Computed values

ScGaAl2P4 (C2/m) / PBEsol / density of states within about 0.2 eV of the Fermi energy 0.279 states/eV per atom
TaNiGe (P4/nmm) / PBEsol / density of states within about 0.2 eV of the Fermi energy 0.782 states/eV per atom / structural energy difference relative to the Pnma form 65.14 meV atom⁻¹
Co6SiSb (P4/mmm), uniaxial strain ∥ [001]: -2.25%, transverse dimensions constant / PBEsol / density of states within about 0.2 eV of the Fermi energy 1.386 states/eV per atom / degree of spin polarisation around EF -29.21 % / maximum atom-resolved spin moment 0.609 μ_B / magneto-crystalline anisotropy energy per atom (positive values indicate an easy axis) 0.020 meV atom⁻¹ / magnetocrystalline anisotropy energy density (positive for an easy axis) 0.302 MJ/m³ / element-resolved orbital moment for the most magnetic element 0.012 μ_B
W2SnTe4Se2 (P3m1) / OFR2 / density of states within about 0.2 eV of the Fermi energy 0.160 states/eV per atom
CsCl-type CoSi (Pm-3m), uniaxial strain ∥ [001]: +1.6% / r2SCAN+SOC (remark: doubtful: the average over energy may be far from the value at the Fermi level itself, and can even change the other way) / density of states within about 0.2 eV of the Fermi energy 0.496 states/eV per atom
Cd3Sn2Se2Te3 (C2/m), +0.75% (001) biaxial strain / WC / density of states within about 0.2 eV of the Fermi energy 0.117 states/eV per atom
TiCr2 (Fd-3m), uniaxial strain ∥ [111]: +2.4% / HSE06 (remark: doubtful: the k-mesh, or the interpolation on it, may be too coarse) / density of states within about 0.2 eV of the Fermi energy 0.336 states/eV per atom
TiIrCuIn (F-43m), -1.6% (111) biaxial strain / PBEsol / density of states within about 0.2 eV of the Fermi energy 0.827 states/eV per atom / mean Fermi velocity ⟨vF⟩ 2.890 10⁵ m/s / E_strain 6.358 meV atom⁻¹ / direction-averaged in-plane stress σip (positive for tension) -4.036 GPa
Hf3Ni (I4/mmm) / LDA / density of states within about 0.2 eV of the Fermi energy 1.148 states/eV per atom
Hf2Zr2O (P4/mmm) / BEEF-vdW / density of states within about 0.2 eV of the Fermi energy 0.757 states/eV per atom / shear modulus (VRH average) 71.74 GPa / Hill-averaged Young's modulus 182.5 GPa / elastic tensor component C11 206.6 GPa / elastic tensor component C12 90.58 GPa / elastic tensor component C13 101.0 GPa
Nb3CAs (Cmcm) / N12 / density of states within about 0.2 eV of the Fermi energy 0.552 states/eV per atom
Ni2AuAgIn2 (Amm2) / BEEF-vdW / density of states within about 0.2 eV of the Fermi energy 0.474 states/eV per atom
YFe2Ge2 (I4/mmm) / PBEsol+SOC / density of states within about 0.2 eV of the Fermi energy 0.972 states/eV per atom / maximum atom-resolved spin moment 0.553 μ_B / maximum absolute site-resolved orbital moment m_orb 0.016 μ_B
Y2FeC (Immm) / r2SCAN / density of states within about 0.2 eV of the Fermi energy 0.484 states/eV per atom / mean Fermi velocity ⟨vF⟩ 3.414 10⁵ m/s / degree of spin polarisation around EF -9.43 % / maximum atom-resolved spin moment 1.774 μ_B
RuPd3Ge2Si2 (P4mm) / MS0 / density of states within about 0.2 eV of the Fermi energy 0.190 states/eV per atom / degree of spin polarisation around EF 16.48 % / maximum atom-resolved spin moment 0.563 μ_B
Mn6ZnSnN2 (P4/mmm) / LDA / density of states within about 0.2 eV of the Fermi energy 0.813 states/eV per atom / degree of spin polarisation around EF -16.18 % / maximum atom-resolved spin moment 0.827 μ_B
GaAlNBi (Pmn21), +1.2% (010) biaxial strain / HSE06+D3(BJ) / density of states within about 0.2 eV of the Fermi energy 0.259 states/eV per atom
LaSc3As4 (Cmmm), on the lattice of LaY3As4 / r2SCAN / density of states within about 0.2 eV of the Fermi energy 0.080 states/eV per atom
LaZnGa (P63mc) / BLYP / density of states within about 0.2 eV of the Fermi energy 0.179 states/eV per atom
TiAl3-type Pd3In, -3% biaxial strain in (001), no Poisson relaxation / MS-B86bl / density of states within about 0.2 eV of the Fermi energy 0.495 states/eV per atom / mean Fermi velocity ⟨vF⟩ 5.469 10⁵ m/s / E_strain 33.76 meV atom⁻¹ / direction-averaged in-plane stress σip (positive for tension) -12.27 GPa
Sc2CoPb (P4/mmm) / r2SCAN (remark: doubtful: it relaxed to a cell whose proportions differ from the given one's by over 8%) / density of states within about 0.2 eV of the Fermi energy 0.388 states/eV per atom / mean Fermi velocity ⟨vF⟩ 5.048 10⁵ m/s / degree of spin polarisation around EF 14.35 % / maximum atom-resolved spin moment 1.721 μ_B / element-resolved orbital moment for the most magnetic element 0.051 μ_B
BaCu4P2 (R-3m), -3% biaxial strain in (0001), no Poisson relaxation / r2SCAN / density of states within about 0.2 eV of the Fermi energy 0.272 states/eV per atom / direction-averaged in-plane stress σip (positive for tension) -8.412 GPa
PtNi2Ge4 (R-3m), -2.4% biaxial strain in the (0001) plane / PBEsol / density of states within about 0.2 eV of the Fermi energy 0.350 states/eV per atom / E_strain 15.96 meV atom⁻¹ / direction-averaged in-plane stress σip (positive for tension) -7.104 GPa
AgPd2Sn4 (R-3m) / HSE06 (remark: doubtful) / density of states within about 0.2 eV of the Fermi energy 0.300 states/eV per atom
LaPd4Al3 (C2/m) / WC / density of states within about 0.2 eV of the Fermi energy 0.507 states/eV per atom
HfPd6Sn (P4/mmm) / HSE06 / density of states within about 0.2 eV of the Fermi energy 0.158 states/eV per atom
Rh5Co (P-3m1), +1% biaxial strain in the (0001) plane / vdW-DF-cx / density of states within about 0.2 eV of the Fermi energy 1.321 states/eV per atom / degree of spin polarisation around EF -6.96 % / maximum atom-resolved spin moment 1.637 μ_B
VMoPt4 (Pmmm) / v2-sregTM / density of states within about 0.2 eV of the Fermi energy 0.659 states/eV per atom
Ti2MoSeTe5 (Cm) / vdW-DF-cx / density of states within about 0.2 eV of the Fermi energy 0.899 states/eV per atom
Sc3CoIn3Ge2 (P-62m) / PBEsol / density of states within about 0.2 eV of the Fermi energy 0.389 states/eV per atom / shear modulus (VRH average) 58.75 GPa / Hill-averaged Young's modulus 146.3 GPa / elastic tensor component C11 167.4 GPa / elastic tensor component C12 62.40 GPa / elastic tensor component C13 63.34 GPa
NpIr2Si2 (P4/nmm), uniaxial strain ∥ [001]: +2.25%, transverse dimensions constant / r2SCAN+SOC (remark: not the ground state) / density of states within about 0.2 eV of the Fermi energy 0.875 states/eV per atom / maximum atom-resolved spin moment 3.428 μ_B / maximum absolute site-resolved orbital moment m_orb 2.360 μ_B
PbCoC2O6 (R-3m) / optB88-vdW / density of states within about 0.2 eV of the Fermi energy 0.469 states/eV per atom / degree of spin polarisation around EF -100 % / maximum atom-resolved spin moment 2.538 μ_B